DFT results

MoFePtNi in I-4m2, (100) facet, t_film = 5.4 Å | BEEF-vdW | electronic density of states near the Fermi level (within about 0.2 eV): 1.217 states/eV per atom | spin polarization ratio near the Fermi energy: -18.58 % | largest single-site spin moment (m_max): 2.923 μ_B